Computed values

DFT-PBEsol predicts that GaAl5P5As (space group P3m1) has a theoretical largest energy gap near the Fermi level of 1.131 eV and a theoretical energy of the lowest unoccupied state relative to the highest occupied state of 1.131 eV.
PET-OMat-S+D3(BJ) (machine-learned potential) gives a 2D slab of YClBr2 (space group C2/m) (1-layer-thick film) a formation energy of -2.28 eV per atom.